| Formula | Space group | Functional | Remark | Highest phonon wavenumber at q = 0 (without LO–TO splitting) [1/cm] |
|---|---|---|---|---|
| SrMgAl4 | P6/mmm | PET-MAD-S 1.6 (machine-learned potential) | without LO-TO splitting | 318 |
| InGaAs2 | Cm | PBEsol | without LO-TO splitting | 247 |